First-principles data

When ordered Cd₂Se₀.₅S₀.₅Po (space group I4̄, no. 82) is calculated with LDA, the Debye temperature (elastic) is 146.9 K.
We ran PBEsol+DMFT on L12 Ni3Fe (space group Pm-3m) (-3% uniaxial strain along [110]) and found that its largest lasting magnetic moment of any d shell in the paramagnetic regime is 2.529 Bohr magnetons and its instantaneous d-shell moment (maximum over sites) is 2.747 Bohr magnetons.
We ran HSE on Hf₄N₂AsSb (space group P6̄m2, no. 187) and found that its calculated band gap is 0.00 eV.
When Hf3ZrC4 (space group P4/mmm) is calculated with MS1, the atomic volume is 12.5 Å³ per atom.
When ordered In₀.₂Ga₀.₆Al₀.₂Sb (space group Imm2, no. 44) is calculated with TPSSh, the calculated direct gap E_g,dir is 0.634 eV.
When Ca₂NI (space group P6₃/mmc, no. 194) (biaxially strained by +3% in the (101̄0) plane, cell otherwise fixed) is calculated with r²SCAN, the static k value is 16.1.
We ran r²SCAN on KBiZr₂O₆ (potassium bismuth zirconium oxide) (space group P4mm, no. 99) and found that its calculated band gap is 3.52 eV.
We ran LDA on TiMnSn₂O₈ (titanium manganese tin oxide) (space group Immm, no. 71) and found that its magnetic moment per atom is 0.25 Bohr magnetons per atom.
When ordered Hg₀.₂Zn₀.₈Se₀.₄Te₀.₆ (space group R3m, no. 160) is calculated with PET-OMat-S+D3(BJ) (machine-learned potential) (remark: without LO-TO splitting), the top zone-centre optical mode is 216 1/cm.
When ordered InP₀.₅As₀.₂₅Sb₀.₂₅ (space group P3m1, no. 156) (biaxially strained by -3% in the (0001) plane) is calculated with r²SCAN, the strain energy per atom is 20.57 meV atom⁻¹ and the mean biaxial stress (tension positive) is -3.992 GPa.
We ran HSE on ordered Cd₀.₇₅Hg₀.₂₅S₀.₅Te₀.₅ (space group P3m1, no. 156) (at a pressure of 6 GPa) and found that its calculated direct gap E_g,dir is 0.603 eV.
We ran LDA on Li₂MgPbSe₄ (lithium magnesium lead selenide) (space group I4̄, no. 82) and found that its atomic volume is 25.0 Å³ per atom.